{"formula": "otherwise uncovered silicon (001) surface with 2×1 periodicity", "case": "reaction H* + H* → H2(g) (recombinative desorption) at the two atoms of one dimer (Si-H and Ge-H), 2.36 nm² surface cell", "xc": "RPBE//r²SCAN+rVV10", "remark": "r2SCAN+rVV10 missed its lab check on barriers; a higher saddle may lie on the way; other bonds change too; the surface rearranged as it relaxed", "reaction barrier [eV]": 1.83, "E_b,rev referenced to the adsorbed products [eV]": 0.64}
{"formula": "α-cristobalite SiO2(101) with 4.9 single silanols per nm²", "case": "reaction O-SiMe3* + SiH2(NEt2)2 → O-SiH2(NEt2)* + SiMe3(NEt2) (inhibitor's displacement; following O-H* + SiMe3(NMe2) → O-SiMe3* + HNMe2; the grafted Si is bonded to one O of the surface), 1.63 nm² cell", "xc": "ωB97M-V//r²SCAN+rVV10", "remark": "not checked against measurements; a higher saddle may lie on the way", "transition-state energy relative to the adsorbed state [eV]": 2.26, "saddle-point energy relative to the separated reactants [eV]": 1.20, "E_b,rev referenced to the adsorbed products [eV]": 1.83, "overall energy barrier including desorption (largest rise from any state to a later one) [eV]": 2.26}
{"formula": "Si(100) (2×1) reconstructed surface with every dimer atom capped by one H", "case": "reaction AcOH → C2H4O2* (in which the surface's Si-Si bond parts; AcOH = acetic acid), 1.18 nm² supercell", "xc": "optB88-vdW//r²SCAN+rVV10", "remark": "r2SCAN+rVV10 missed its lab check on barriers", "ΔE‡ (from the adsorbed state) [eV]": 1.54, "E_TS − E(separated reactants) [eV]": 1.12}